Computed values

compound & symmetry & functional & formation enthalpy [eV atom⁻¹] \\
\hline
La₃BiTe₂ & No. 65 & r2SCAN+rVV10 & -1.68 \\
Fe₁₄CoGe & No. 65 & r²SCAN & -0.05 \\